Simulation summary

r2SCAN+U run on monoclinic MgMnF5 (C2/c) finished: calculated least direct gap = 1.31 eV
HSE06 run on cubic AcAlO3 (Pm-3m) finished: calculated least direct gap = 5.60 eV, density = 8.79 g/cm³, energy above competing phases = -96 meV/atom
HSE06 run on hexagonal NaNbS2 (P63/mmc) finished: calculated least direct gap = 1.84 eV, calculated band gap with spin-orbit coupling = 1.10 eV, density = 4.24 g/cm³, energy above competing phases = -55 meV/atom
HSE06 run on triclinic TlTeS (P1) finished: calculated least direct gap = 1.30 eV